Simulation summary

1. ordered Na0.5Li0.5NbS3 (R32): GGA-PBE mass density 3.298 g/cm³, ⟨dNN⟩ 2.470 Å, lattice parameter a 6.579 Å, lattice parameter c 16.45 Å, average first-shell bond length around the S site 2.451 Å
2. ordered Ga0.625Al0.375N (Cm), +2% uniaxial strain along [001], other dimensions held: GGA-PBEsol ⟨dNN⟩ 1.925 Å, smallest first-neighbour distance of gallium 1.939 Å, maximum distance from Ga to its first-shell neighbors 1.980 Å
3. ZrBrCl (P4/nmm): PET-OMat-S (machine-learned potential) formation energy per atom -1.09 eV/atom
4. CaCuOS (Pmmm), at 5 GPa: GGA-PBE Fermi velocity averaged over the Fermi surface 5.951 10⁵ m/s
5. Ba2TaSnO6 (P4/mmm): r2SCAN meta-GGA (remark: doubtful) near-Fermi-level density of states (DOS, window half-width ≈ 0.2 eV) 0.065 states/eV per atom
6. MgSnS2 (P4/nmm): r²SCAN+rVV10 mass density 3.312 g/cm³, ⟨dNN⟩ 2.582 Å, lattice parameter a 4.902 Å, lattice parameter c 8.643 Å, avg. NN distance at the S site (4 neighbors) 2.582 Å
7. Al (R-3c): GGA-PBEsol near-Fermi-level density of states (DOS, window half-width ≈ 0.2 eV) 0.414 states/eV per atom
8. SbBN2 (P3m1): WC near-Fermi-level density of states (DOS, window half-width ≈ 0.2 eV) 0.232 states/eV per atom, Fermi velocity averaged over the Fermi surface 4.479 10⁵ m/s